First-principles data

V₁₂Fe₃Ni [Pmmm] by r²SCAN → resistivity times mean free path along worst axis 14.6 ×10⁻¹⁶ Ω m², spin polarisation of current 8 %
ReBe2 [P63/mmc] by r²SCAN → resistivity times mean free path along worst axis 11.2 ×10⁻¹⁶ Ω m²
Ti₆ZnTe₂ [P6̄2m] by r²SCAN → resistivity times mean free path along worst axis 53.6 ×10⁻¹⁶ Ω m²
Li₂BaCu₂P₂ [R3̄m] by r²SCAN → resistivity times mean free path along worst axis 71.1 ×10⁻¹⁶ Ω m²
ScMg₂Pt [Cmcm] by r²SCAN → resistivity times mean free path along worst axis 23.7 ×10⁻¹⁶ Ω m²
Zr₃PbO [Cmcm] by r²SCAN → resistivity times mean free path along worst axis 27.7 ×10⁻¹⁶ Ω m²
Ni₂RuRh₅ [I4/mmm] by r²SCAN → resistivity times mean free path along worst axis 5.86 ×10⁻¹⁶ Ω m², spin polarisation of current -8 %
TiPt₁₂Sn₃ [P4/mmm] by r²SCAN → resistivity times mean free path along worst axis 45.6 ×10⁻¹⁶ Ω m²
Ti₂V₅W₅ [P3m1] by r²SCAN → resistivity times mean free path along worst axis 10.1 ×10⁻¹⁶ Ω m², spin polarisation of current 26 %
Cs3Au2 [Pnma] by r²SCAN → resistivity times mean free path along worst axis 83.4 ×10⁻¹⁶ Ω m²
UMn₂Ge₂ [I4/mmm] by r²SCAN → resistivity times mean free path along worst axis 33.4 ×10⁻¹⁶ Ω m²
NiFe₂Se₄ [Cm] by r²SCAN → resistivity times mean free path along worst axis 43.6 ×10⁻¹⁶ Ω m², spin polarisation of current 58 %
MoMn₅Co₆ [Immm] by r²SCAN → resistivity times mean free path along worst axis 18.8 ×10⁻¹⁶ Ω m², spin polarisation of current 62 %
La₅ScMg₄ [P4/mmm] by r²SCAN → resistivity times mean free path along worst axis 51.4 ×10⁻¹⁶ Ω m², spin polarisation of current 5 %
Ti₃C₂ [Fddd] by r²SCAN → resistivity times mean free path along worst axis 34.8 ×10⁻¹⁶ Ω m²
Mg₂RhGe [R3m] by r²SCAN → resistivity times mean free path along worst axis 207 ×10⁻¹⁶ Ω m²
Cu₂GaSe₂S [Cc] by r²SCAN → resistivity times mean free path along worst axis 32.9 ×10⁻¹⁶ Ω m²
SrFeRhP₂ [I4̄m2] by r²SCAN → resistivity times mean free path along worst axis 46.3 ×10⁻¹⁶ Ω m²
LaFeGe₂ [P1̄] by r²SCAN → resistivity times mean free path along worst axis 59.7 ×10⁻¹⁶ Ω m²
Zr₂Pd₃ [I4/mmm] by r²SCAN → resistivity times mean free path along worst axis 19.0 ×10⁻¹⁶ Ω m²
Rh₂HfIn [P4/mmm] by r²SCAN → resistivity times mean free path along worst axis 93.2 ×10⁻¹⁶ Ω m²
Y₂Pt₄Zn₃Al [P4̄m2] by r²SCAN → resistivity times mean free path along worst axis 18.2 ×10⁻¹⁶ Ω m²
BaCa4Zn [P4/mmm] by r²SCAN → resistivity times mean free path along worst axis 64.3 ×10⁻¹⁶ Ω m², spin polarisation of current -4 %
Ba₂RhSn [R3m] by r2SCAN+rVV10 → resistivity times mean free path along worst axis 113 ×10⁻¹⁶ Ω m²
Hf2Pt2In [P4/mbm] by r²SCAN → resistivity times mean free path along worst axis 32.2 ×10⁻¹⁶ Ω m²
Ba₂CaZn₃Ge₄ [P4̄m2] by r²SCAN → resistivity times mean free path along worst axis 191 ×10⁻¹⁶ Ω m²
Pd₅CdAs [P4/mmm] by r²SCAN → resistivity times mean free path along worst axis 17.7 ×10⁻¹⁶ Ω m²
Sc₅Co₄Ir [P4/mmm] by r²SCAN → resistivity times mean free path along worst axis 63.5 ×10⁻¹⁶ Ω m²
La4N3S [R-3m] by r²SCAN → resistivity times mean free path along worst axis 209 ×10⁻¹⁶ Ω m²
Sr3AuSn3Bi2 [P-62m] by r2SCAN+rVV10 → resistivity times mean free path along worst axis 25.7 ×10⁻¹⁶ Ω m²
Nb5B6 [Cmmm] by r²SCAN → resistivity times mean free path along worst axis 14.5 ×10⁻¹⁶ Ω m²
MnVSe₄ [P2/m] by r2SCAN+rVV10 → resistivity times mean free path along worst axis 58.2 ×10⁻¹⁶ Ω m², spin polarisation of current 25 %